VASP (PBEsol, Makov-Payne) run on threefold vacancy beside Al in polar HfO2 at Δμ(O) = −2 eV finished: first-electron thermal trap depth below the CBM = 1.19 eV, relaxation energy for the first trapped electron = 1.03 eV, vertical excitation energy of the first trapped electron to the conduction band edge = 2.22 eV, BE = 1.19 eV